First-principles data

| formula | space group | functional | result |
|---|---|---|---|
| Sc3Pt2Zn | P-3m1 | r2SCAN | atomic volume 18 Å^3/atom |
| orthorhombic K<sub>3</sub>Lu(BO<sub>3</sub>)<sub>2</sub> | Pnnm | r2SCAN | heat of formation -2.7 eV atom⁻¹ |
| LaPt3Au9 | C2/m | r2SCAN | volume-normalized absorption cross section of a small nanosphere in water (400–700 nm) 16 μm²/μm³; volume-normalized absorption cross section of a small nanosphere in water (700–1350 nm) 5.0 μm²/μm³ |
| tetragonal Mo<sub>2</sub>IrB<sub>2</sub> | P4/mbm | r2SCAN | position of the reflectivity dip 600 nm; reflectivity at the dip 53 % |
| orthorhombic Sr<sub>2</sub>Pb<sub>2</sub>CuFeO<sub>6</sub> | Pnc2 | r²SCAN+U | C44 39.1 GPa; C55 17.9 GPa; C66 28.4 GPa |
| Mg2Ag5In2 | Amm2 | r2SCAN | free-carrier plasma energy without interband screening 6.39 eV; lowest unscreened intraband plasma energy over electric-field directions 5.42 eV; energy of the lowest-lying plasmon 9.77 eV; −ε′/ε″ (633 nm) 0.57; solar absorptance at zero transmittance 29 %; fraction of daylight transmitted by a 10-nm-thick film 14 % |
| Ce2WC2 | P42/mnm | r2SCAN | occupied C 2p band center relative to the Fermi level -3.45 eV |
| orthorhombic GdAl | Cmcm | r2SCAN | heat of formation -0.4 eV atom⁻¹ |